Simulation summary

* BaHgSn (space group P63/mmc): r2SCAN (remark: doubtful) density of states within about 0.2 eV of the Fermi energy 0.084 states/eV per atom